Simulation summary

## cubic strontium hexaboride (100) (space group No. 221), terminated by Sr over B and, on the other side, terminated by B over 4 B
r2SCAN results
average surface formation energy: 2.39 J/m^2
mean tensile surface stress τ (in-plane average): -1.3 N/m

## tetragonal In2AlAs3 (116) (space group No. 119), terminated by In2AlAs3 over In2AlAs3, from the bulk band edges
HSE06 results
E_vac − E_CBM: 4.20 eV

## triclinic FeTa2F12 (space group No. 2)
r2SCAN+U+rVV10 results
area-normalized exfoliation energy: 17.5 meV Å⁻²
exfoliation energy: 28 meV per atom
ionisation energy I of the free-standing layer: 7.08 eV

## LiRuO2 (space group Pnnm), (100) surface, ending in O over LiRu
r2SCAN results
scalar surface stress ½ Tr f (positive if tensile): -0.8 N/m

## rhombohedral scandium iodide (space group No. 148), Cu interstitial (Cu_i)
r2SCAN+rVV10 with HSE06 band edges results
remark: further charges may be stable
spectral width of the emission at room temperature (h⁺ capture, initial q = 0): 0.34 eV

## perovskite calcium zirconium sulfide, interstitial Zr (Zr_i), at the chemical potential limit most favorable to the defect
r2SCAN with HSE06 band edges results
remark: further charges may be stable
formation energy E_f of the defect with charge +4 for a Fermi level at the top of the valence band: -3.81 eV
formation energy E_f of the defect with charge +3 for a Fermi level at the top of the valence band: -2.36 eV
formation energy E_f of the defect with charge +2 for a Fermi level at the top of the valence band: -0.67 eV
formation energy E_f of the defect with charge +1 for a Fermi level at the top of the valence band: 1.22 eV

## tetragonal Ba2OTe (space group No. 129), interstitial Te (Te_i), at the chemical potential limit most favorable to the defect
r2SCAN+rVV10 with HSE06 band edges results
defect formation energy E^f for a mid-gap Fermi level: 2.46 eV

## Cu2ZnSi0.125Ge0.875S4 (space group No. 31), random alloy
r2SCAN results
ΔE_f: -0.57 eV atom⁻¹

## rhombohedral Ba6SrZr(BO3)6 (space group No. 148), Sr-site vacancy (VSr), at the chemical potential limit most favorable to the defect
r2SCAN with HSE06 band edges results
defect formation energy E^f for a mid-gap Fermi level: 1.16 eV

## NaCu2PaCl8 (space group P-1)
r2SCAN+rVV10 results
ΔE_f: -1.64 eV atom⁻¹

## tetragonal Mg2CdZnS4 (space group No. 121), F-for-S substitution (FS)
r2SCAN with HSE06 band edges results
N_unpaired (q = +1): 0.00
N_unpaired (q = 0): 1
N_unpaired (q = -1): 0.00

## BeCdSi2P4 (space group I-4), (110) surface, ending in CdSiP2 over P, from the bulk band edges
HSE06 results
E_vac − E_CBM: 3.67 eV

## Sb16Se21S3 (space group P-1), (-112) surface, ending in Se3S over Sb8Se6
r2SCAN+rVV10 results
surface energy: 0.27 J/m^2

## Ba4Al5 (space group P63/mmc), (10-10) surface, ending in Al over half a plane of Ba and Ba2Al2
r2SCAN results
scalar surface stress ½ Tr f (positive if tensile): 1.1 N/m

## orthorhombic Sr2TbAlSe5 (space group No. 36), Se-site vacancy (VSe), 4a site (0, 0.5, 0.91), most favorable growth conditions for the defect
r2SCAN+rVV10 with HSE06 band edges results
remark: further charges may be stable
formation energy E_f of the defect with charge +2 for a Fermi level at the top of the valence band: -1.04 eV
formation energy E_f of the defect with charge +1 for a Fermi level at the top of the valence band: 0.20 eV
formation energy E_f of the defect with charge 0 for a Fermi level at the top of the valence band: 1.49 eV

## trigonal Nb3SI6Br (space group No. 156)
r2SCAN+rVV10 results
theoretical monolayer band gap: 0.83 eV